Computed values

Crystal & Symmetry & System & Method & Result \\
\hline
cubic BZO & - & +0.75% uniaxial deformation along [001] & PET-OMat-S (machine-learned potential) & energy relative to the unstrained cell 0.642 meV/atom; uniaxial stress, positive in tension 1.794 GPa \\
LiCuS & P4$_2$/mmc & - & r²SCAN & energy relative to the F-43m order 17.12 meV/atom \\